{"compound": "low-density non-crystalline SiO₂", "system": "one Xe atom, one amorphous cell, at its Si9O9 ring bottleneck, nearest atom 2.56 Å from the center in the gas-free matrix, minimum penetrant–matrix distance Xe–O 2.98 Å", "method": "transition-state theory on r2SCAN+rVV10", "remark": "not checked against measurements; the glass is a bond-switching model; may hold only below about 10^4 Pa; uncertain by an order of magnitude or more; a real film may be far more permeable", "log10 of the permeability in mol/(m s Pa) (that cell's, dilute gas, 25 °C)": -21.7}